Simulation summary

According to PBEsol on r2SCAN geometries, C on O's site (in the electrode's outer plane that the polarization points towards; nearest its centre are C at 0.0 Å, W at 1.9 Å and W at 1.9 Å) in a stack of slab of orthorhombic Hf₀.₅Zr₀.₅O₂ between the (001) faces of two tungsten electrodes, with a further 6.0 O atoms per square nanometre (remark: atoms' shifts narrowly missed their lab check; one small model of the interface; the stack has a lower, rebuilt form; atoms move off their sites) has an initial-state W 4f BE with the defect minus that without it, for one atom 3.7 Å from the defect center of -0.09 eV and an initial-state O 1s BE with the defect minus that without it, for one atom 3.8 Å from the defect center of 0.14 eV.